formula; symmetry; system; functional; remark; result
ZrPtNi3Pd; Cc; -; GGA-PBEsol; -; formation energy per atom -0.5 eV per atom
In5AlP4Sb2; P3m1; -; optB88-vdW; -; calculated band gap Eg 0.0 eV
NbCo; Pnma; -; DFT-LDA; -; DOS within ~0.4 eV of EF 1.065 states/eV per atom
cobalt monogermanide; F-43m; -; HSE12s; -; "DOS within ~0.2 eV of EF 0.355 states/eV per atom; average Fermi velocity 7.571 10⁵ m/s"
Cs2CuNiCl6; P-3m1; on the lattice of Rb2CuNiCl6; r2SCAN+rVV10; -; "DOS within ~0.2 eV of EF 0.488 states/eV per atom; electron spin polarization in an energy window around EF -99.99 %; maximum atom-resolved spin moment 1.574 μB"
PdIn2Br4Cl2; I4/mmm; -0.5% uniaxial strain along [001]; DFT-LDA; -; calculated band gap Eg 0.0 eV
Ba3ZnAs2O; P4/mmm; at 2 GPa; r2SCAN meta-GGA; -; atomic volume 32 Å³/atom
Rh5Ag; Cmmm; -; SevenNet-0 (machine-learned potential); -; bulk elastic modulus 234 GPa
EuPtAl2; R-3m; -; GGA-PBEsol; -; magnetic moment per atom 1.8 μB per atom
RhCu5; P2/m; -; optB86b-vdW; -; magnetic moment per atom 0.0 μB per atom
HgAg4; Immm; -; SevenNet-l3i5 (machine-learned potential); -; frequency of the lowest Γ-point optical mode (negative values denote imaginary frequencies) 34.65 cm^-1
Ba3CaHf2O8; P-3m1; -; evGW0@r2SCAN; -; calculated band gap Eg 5.6 eV
Mn2Ni3Au3; Pmmm; -; HISS; doubtful: it relaxed to a cell whose proportions differ from the given one's by over 8%; atomic volume 15 Å³/atom
Pt3SSe3Te2; Cm; -; rev-vdW-DF2; -; atomic volume 22 Å³/atom
Fe5SbAs3; Imm2; +2.25% shear strain between [001] and [100]; GGA-PBEsol; -; "DOS within ~0.2 eV of EF 0.826 states/eV per atom; electron spin polarization in an energy window around EF -24.62 %; maximum atom-resolved spin moment 1.919 μB; E(ε) − E(0) 1.586 meV per atom; shear stress τ 1.653 GPa"
carbon ditelluride; P42/mnm; at 2 GPa; HSE06+D3; -; relative change in volume ΔV/V0 -22.94 %